Computed values

The (110) surface of Cs2RbFeF6 [Fm-3m] (9.7 Å film) was studied in DFT-PBEsol, where its specific surface energy equals 0.30 J m⁻².

A neutral bismuth antisite on the titanium site in cubic Ti6InBi [Pm-3] (32-atom host supercell) was studied in r²SCAN+D3(BJ)-ATM, where its density of states within about 0.4 eV of the Fermi energy equals 1.231 states/eV per atom.

Within optB88-vdW, the (110) surface of CoV [Pm-3m] (6.1 Å film) is found to have a density of states within about 0.2 eV of the Fermi energy of 1.376 states/eV per atom, a DOS spin polarization near E_F of 25.31 % and a maximum atom-resolved spin moment of 1.004 μB.

Within PBEsol+DMFT, CaMnFeGe2 [I-4m2] is found to have a highest long-lived on-site d-electron moment in the paramagnetic (PM) phase of 2.377 μB and a max. instantaneous d moment of 2.860 μB.

A gallium dopant on a lead site in tetragonal CaPb4S5 [I4/m] (1 out of 12) was studied in AM05 (remark: doubtful: it includes the strain energy of another functional's geometry), where its energy of substitution equals 0.98 eV.

Within DFT-r2SCAN, the (101) surface plane of tetragonal Ni2AuIn2 [P4/mbm] (12.0 Å thick layer) is found to have a specific surface energy of 1.19 J m⁻².

The (10-10) surface plane of trigonal CoAg2Cu3 [P-3m1] (4.6 Å thick layer) was studied in DFT-PBEsol, where its mean nearest-neighbour (NN) spacing equals 2.454 Å, its film thickness t from the outermost nuclear positions equals 4.095 Å and its minimum nearest-neighbour distance equals 2.258 Å.

Within DFT (LDA), the (10-11) surface plane of trigonal Hf2Zr3N4 [P-3m1] (5.4 Å thick layer) is found to have a density of states within about 0.2 eV of the Fermi energy of 0.604 states/eV per atom.

A titanium dopant on a tantalum site in rhombohedral TaNbCo3Cu [R3m] (1 out of 4) was studied in DFT-r2SCAN, where its density of states within about 0.4 eV of the Fermi energy equals 1.245 states/eV per atom.

tetragonal TaPd [P4/nmm] was studied in optPBE-vdW, where its density of states within about 0.4 eV of the Fermi energy equals 0.647 states/eV per atom.

The (11-20) surface plane of rhombohedral Ba4N2HBr [R-3m] (4.0 Å thick layer) was studied in DFT-r2SCAN, where its E_vac − E_CBM equals 0.92 eV.

The (001) surface plane of monoclinic Y2Pt2In3 [C2/m] (6.8 Å thick layer) was studied in DFT-PBEsol, where its calculated energy gap equals 0.00 eV.

The (101) surface plane of tetragonal Hf4SiP [P4/mcc] (6.0 Å thick layer) was studied in PET-OMAD-S (machine-learned potential), where its specific surface energy equals 2.06 J m⁻².

Within PET-MAD-S 1.6 (machine-learned potential), triclinic HfZrTi2S8 [P-1] (remark: doubtful: it includes the strain energy of another functional's geometry) is found to have a ΔH_f of -1.67 eV per atom.

Within DFT-r2SCAN, the (001) surface plane of orthorhombic IrAl3 [Cmcm] (12.7 Å thick layer) is found to have a density of states within about 0.2 eV of the Fermi energy of 0.362 states/eV per atom.

A ruthenium dopant on a tantalum site in rhombohedral TaS2 [R-3m] (doped with 12.5% ruthenium) was studied in rVV10, where its density of states within about 0.4 eV of the Fermi energy equals 0.380 states/eV per atom.

Within DFT-HSE06, a manganese dopant on a cobalt site (6-fold site) in hexagonal Sc3Co2In4 [P-6] (1 out of 6) (remark: doubtful: it includes the strain energy of another functional's geometry) is found to have an energy of substitution of 0.50 eV.

cubic Sc4Zr3TiCo8 [Pm-3m] was studied in DFT-PBEsol (remark: doubtful), where its density of states within about 0.4 eV of the Fermi energy equals 0.861 states/eV per atom, its DOS spin polarization near E_F equals 1.33 % and its maximum atom-resolved spin moment equals 0.259 μB.

Within MS-PBEl, neutral interstitial helium in tetragonal Cr2Rh3 [I4/mmm] (chromium-rich, 25 atoms/cell) (remark: doubtful: it includes the strain energy of another functional's geometry) is found to have an energy of formation of 4.66 eV.

monoclinic NaAgCd2In2S6 [Pm] was studied in vdW-DF-C09, where its orientationally averaged effective hole mass (harmonic average) equals 0.387 m0.

Within r²SCAN+rVV10, a neutral cobalt antisite on the yttrium site in rhombohedral Y2CoNiO6 [R-3] (40-atom supercell, elemental reference states) (remark: doubtful: it includes the strain energy of another functional's geometry) is found to have an energy of formation of 8.10 eV.

A neutral phosphorus-site vacancy (site 2 of 2) in monoclinic Sc5ZrP6 [C2/m] (36-atom host supercell) was studied in r²SCAN+SOC, where its density of states within about 0.4 eV of the Fermi energy equals 0.262 states/eV per atom.

Within r²SCAN+SOC, Ag substituting for Ni in SrNiAl2 [R3m] (12.5% Ag) is found to have a density of states within about 0.4 eV of the Fermi energy of 0.548 states/eV per atom.

A cadmium dopant on a magnesium site in hexagonal Ca2MgZn3 [P6_3/mmc] (1 out of 6) was studied in HSEsol, where its density of states within about 0.4 eV of the Fermi energy equals 0.427 states/eV per atom.